r²SCAN+rVV10 predicts that a polar Pca2_1 Hf0.5Zr0.5O2(001) slab between the (110) faces of two molybdenum electrodes shorted together (8 cation planes thick, ordered alloy, bcc Mo strained to fit the film, abrupt single-domain model, polarization counted from cubic fluorite, with Hf in place of all the outermost cations at its top interface, polarized toward the top interface) (remark: not checked against measurements) has an out-of-plane electric field Ez inside the film (negative if antiparallel to P) of -0.3 MV/cm.
PBE0-D3(BJ)/SMD//B3LYP-D4 predicts that acidic hydrolytic cleavage of the Zr-O bond joining ZrF3 and OSi(OH)3 by H3O⁺ in aqueous solution, as a cluster model of zirconium silicate (microsolvated by 3 additional H2O, c(etchant) = 1 mol/L, bond hydrolysis) (remark: this method missed its lab check; the change with temperature is unreliable; B3LYP-D4 and ωB97M-V disagree, so the saddle may be misplaced; the metal has fewer neighbors than in many solids, so may react far more easily than its film; the metal may hold too few waters; ωB97M-V's barriers on metals are below measured ones; forms with a further bridge, which can be much lower, were left out) has a base-10 logarithm of the per-bond Eyring rate in s⁻¹ at 80 °C and an etchant concentration of 1 mol L⁻¹ of 9.0 and a base-10 logarithm of the per-bond Eyring rate in s⁻¹ at 160 °C and an etchant concentration of 1 mol L⁻¹ of 9.7.
r²SCAN on r²SCAN+rVV10 geometries gives one H2 molecule in non-crystalline HfAl2O5 (at one cell's bottleneck, in a ring of 3 Al, 2 Hf and 5 O atoms, centred 1.85 Å from the nearest atom of the undisturbed glass, closest contact H to O 1.79 Å) (remark: not checked against measurements; a learned potential made the glass; for the intact gas, which may also react with the glass) an energy barrier for permeation from the gas phase to the highest saddle point on the most favourable path through the glass of 1.50 eV and a percolation barrier for diffusion through the glass, measured from the deepest site of 1.25 eV.
DFT (r2SCAN) gives a tellurium vacancy (V_Te) in CdTe (total spin moment of 1 μB in the +1 charge state and 0 μB in the 0 charge state) (remark: one charge is never the lowest (negative U); one vibration describes it poorly; from an extrapolated curve; such values missed their lab check) a S (q = +1, from the q = 0 geometry) of 100.
DFT-PBEsol predicts that a single Zn adatom at a B step (with a triangular microfacet) of Rh(111) (remark: the same calculation in r2SCAN+rVV10 missed its lab check on metal adatoms) has an adsorption energy at the base of the step, with respect to an isolated atom (negative means binding) of -2.707 eV.
HSE06 on r²SCAN+rVV10 geometries gives (Mg, Ge)-codoped GaN in the rocksalt structure (4.17% and 4.17% of cation sites, respectively) (0 GPa, Ga44Mg2Ge2N48 quasirandom supercell, single configuration) (remark: this method missed its lab check) a calculated VBM–CBM gap (counting any defect levels) of 1.81 eV.
r²SCAN+rVV10 gives Mn_3 on W(110)-(2×1)-O (0.5 ML, threefold hollow sites) (most stable isomer identified, with any surface reaction) (remark: this method missed its lab check; it reacts with the surface, and a lower structure may well be missing) an energy released per atom when isolated adatoms aggregate into the cluster (positive if exothermic) of 0.47 eV and an Eb = (E_slab + n E_atom − E_cluster/slab)/n of 3.19 eV.
LAK on r²SCAN geometries gives an In atom (bonded to 6 O at 2.10 to 2.42 Å) in amorphous indium zinc oxide with an atomic In:Zn ratio of 5:1 (no defects, quench #3) (remark: such values missed their lab check, which had only other elements; a learned potential made the glass; the sign means little, as η is near 1) a nuclear quadrupole interaction constant C_Q(¹¹⁵In) of 106 MHz.
PBE0-D3(BJ)//ωB97X-D3(BJ) predicts that the ligand redistribution SiF4(g) + SiCl(CH3)3(g) → SiClF3(g) + SiF(CH3)3(g) (remark: not checked against measurements) has an enthalpy of reaction at 298 K of 16.5 kJ mol⁻¹.
RPBE//rev-vdW-DF2 predicts that the reaction Ni(CH2CHCH2)(Cp)* → Ni(CH2CHCH2)* + (Cp)* on Al/Ni-terminated NiAl(110) precovered with 3.0 (Cp) per nm² (slab area 1.64 × 10⁻¹⁴ cm² per cell) (remark: the barrier may be too high, as the path starts above the reactants' lowest state; DFT didn't follow the whole path; the clean surface's cell may differ in width; the clean surface's value is doubtful) has a transition-state energy relative to that on the clean surface, both referenced to the gas phase of 1.58 eV.
DFT (r2SCAN) predicts that a vacancy of Hf in HfZrO4 in Pc (net spin 0 μB at charge -2 and 1 μB at charge -3, in a metastable form at charge -3) (remark: one charge is never the lowest (negative U); this method missed its lab check) has a (2-/3-) CTL above the VBM of 1.20 eV and a (2-/3-) CTL below the CBM of 3.27 eV.
DFT (r2SCAN) gives a Ga atom (bonded to 4 O; 2.63 Å from the defect) at an O vacancy with one H 3.2 Å away (charge -1; as H on metal; the missing O was bonded to 1 In and 2 Ga; the metals nearest to the vacant site are In at 1.7 Å, Ga at 1.7 Å, Ga at 2.2 Å, Ga at 2.6 Å and Ga at 3.5 Å) in amorphous indium gallium oxide with an atomic In:Ga ratio of 1:1 (remark: not checked against measurements; a learned potential made the glass; metals trap two of the electrons, and in HSE06 such forms are almost never as stable as charge +1; includes a lasting rearrangement of the glass; without the cell's charged background, about 0.2 eV higher per unit of positive charge; with the core hole its sign may differ) an initial-state ΔBE(Ga 1s) vs. the Ga mean in the defect-free film of -0.13 eV and a Ga 1s binding energy shift without final-state effects, relative to the same atom in the absence of the defect of 0.05 eV.
PBEsol ΔSCF on r²SCAN+rVV10 geometries predicts that an N atom (in C8H25HfN4; bonded to 2 C and Hf; one of 2 alike) of reacted Hf(NMe2)4 (turned into C8H25HfN4 (with H from the slab, on In and O)) on hydroxylated cubic bixbyite In2O3(111) (3.4 bridging OH/nm²) (adsorbate coverage of 0.56 per nm²) (remark: not checked against measurements; other products may be lower) has a N 1s XPS chemical shift vs. N bonded to 2 C and one Hf in gaseous tetrakis(dimethylamido)hafnium of -1.21 eV.
r²SCAN on HSE06 geometries gives Mg on Al's site next to Mg on Al's site in θ-Al2O3 in C2/m (charge +1, spin 3/2, on the Al site with 4 O at a mean 1.77 Å and the Al site with 6 O at a mean 1.93 Å, about C1 symmetry, nucleus: Mg with 4 O at 1.85 to 1.93 Å, part of the defect, 1.91 Å from the atom with the most spin) (remark: the isotropic part lacks core polarization) a ²⁵Mg isotropic hyperfine coupling constant of 2.83 MHz and a b(²⁵Mg) = (A∥ − a)/2 of -0.06 MHz.
ωB97M-V/C-PCM//B3LYP-D4 gives the aqueous hydrolysis of the silicon model compound SiH(SiH3)2-SiH3 at the Si-Si bond (in neat water with 6 additional explicit waters, associative route) (remark: this method missed its lab check; the change with temperature is unreliable) a lg(k/s⁻¹) per bond from Eyring theory in pure H2O at 80 °C of -10.8 and a lg(k/s⁻¹) per bond from Eyring theory in pure H2O at 160 °C of -8.2.
r²SCAN-D4/SMD//B3LYP-D4 predicts that the aqueous cleavage of the Ge-O bond of Ge(OH)-OGeOH (a cluster model of GeO) by HF (3 further explicit waters, etchant at 1 mol/L, associative path) (remark: this method missed its lab check) has a ΔGRC relative to isolated reactants (T = 25 °C) of 16.3 kJ mol⁻¹, a ΔG for forming the first intermediate, an adduct, from the separate reactants at 25 °C of -38.3 kJ mol⁻¹, a TS2 free energy vs. free reactants (2 H transfers, 25 °C) of -27.0 kJ mol⁻¹, a free energy of intermediate 2 (an adduct) with respect to the isolated reactants at 25 °C of -36.0 kJ mol⁻¹, a free energy of the H-transfer transition state TS3 relative to the isolated reactants at 25 °C of -33.6 kJ mol⁻¹ and a free energy of adduct intermediate IM3 with respect to the isolated reactants at 25 °C of -27.5 kJ mol⁻¹.
r²SCAN + harmonic transition-state theory gives a Ge dangling bond with two Ge and one Si back-bond near the SiO2/Si0.25Ge0.75(001) interface, the Si0.25Ge0.75 relaxed (0.5 Å into the Si0.25Ge0.75 from interface 2, total charge 0, reaction: Ge-H + HF → Ge-F + H2) (remark: one path at one site in one model; the products have a lower arrangement; only H's modes are counted; no tunnelling; not checked against measurements) a deuterium kinetic isotope effect (kH/kD) for the backward reaction at 125 °C of 2.3 and a deuterium kinetic isotope effect (kH/kD) for the backward reaction at 400 °C of 2.1.
r²SCAN with HSE06 band edges predicts that a carbon substitutional on copper (C_Cu) in cuprite (Cu2O) (Δμi = 0 for all elements, relative to the elemental phases) (remark: not checked against measurements) has a formation energy (EF = Eg/2) of 2.92 eV and a most stable charge state with the Fermi level at midgap of -1 e.
DFT (r2SCAN) predicts that interstitial N hopping along the Σ5 (310)[001] symmetric tilt grain boundary in RuAl with the CsCl structure (remark: not checked against measurements) has a ΔEm ([001]) of 0.99 eV, a ΔEm ([1-30]) of 2.33 eV, a lowest activation energy for migration along the boundary minus that in the bulk of -0.98 eV and a migration barrier in the easiest direction minus the bulk's, plus the segregation energy of -1.63 eV.
rev-vdW-DF2 gives the band of the antisymmetric N-H stretch of weakly hydrogen-bonded NH2 bonded to Si (one mode per cell) at the reacting site after the step N-H* + RuCp2 → N-Ru(C5H5)* + CpH on β-Si3N4(0001) with NH2 and NH coverages of 6.0 and 6.0 nm⁻² (computational cell 1.5 nm² in area) (remark: the product may have lower forms) an avg. bond length (stretching bonds) of 1.019 Å.
PBEsol on rescaled r²SCAN geometries gives an isolated 0.17 nm thick (010) slab of PdSi in No. 62 (1-atomic-layer slab) (remark: this method missed its lab check on elements' work functions; as cut, the layer is separate chains rather than a bonded sheet; partly reconstructed from the ideal cut) a work function of 4.77 eV.
r²SCAN on r²SCAN+rVV10 geometries predicts that a Cl atom (no bond to the surface; accepting 5 H bonds from N) of reacted HCl (split into Cl (with no bond to the surface) and H (on N)) on GaN(10-10) with one NH2 adsorbed at each top-layer Ga site and one H at each top-layer N site (adsorbate coverage of 1.01 per nm²) (remark: other products may be lower) has a ground-state partial charge on Cl from Bader analysis of -0.78 e, a q_Bader(Cl) with the core hole (hole charge included) of 0.01 e and a Bader electrons gained by the adsorbate upon core-hole creation (overestimates the charge transfer) of 0.20.
HSE06 on r²SCAN+rVV10 geometries predicts that Pca2₁ Hf0.5Zr0.5O2 with Sc on 9.38% and V on 9.38% of the cation sites (σ = 0, Hf13Zr13Sc3V3O64 SQS (one configuration), homogeneous P reversal through Pbcm, O anions traversing the metal planes) has a calculated VBM–CBM gap (at the transition state) of 3.15 eV.
r²SCAN with HSE06 band edges gives a fluorine substitutional on arsenic (F_As) in luzonite-type Ga3AlAs4 (ordered phase of the alloy) (remark: a charge may not be stable) a (0/2-) CTL above the VBM of 1.40 eV and a (0/2-) CTL below the CBM of 0.27 eV.